Calculations on an O atom (bonded to 2 In, 1 Ga and 1 Zn; 3.30 Å from the defect) at an O vacancy (charge +2; the missing O was bonded to 1 In and 2 Ga; nearest metals In at 2.0 Å, Ga at 2.7 Å, Ga at 3.0 Å, Ga at 3.2 Å and Ga at 3.7 Å) in low-density non-crystalline InGaZnO4 (mass density 4.75 g/cm³) with r2SCAN (remark: not checked against measurements; a learned potential made the glass; includes a lasting rearrangement of the glass; without the cell's charged background, about 0.2 eV higher per unit of positive charge; with the core hole its sign may differ) yield an initial-state O 1s core-level binding energy shift relative to the O average in the defect-free film of 0.23 eV and an initial-state chemical shift of the O 1s XPS binding energy from the same atom's defect-free value of -0.26 eV.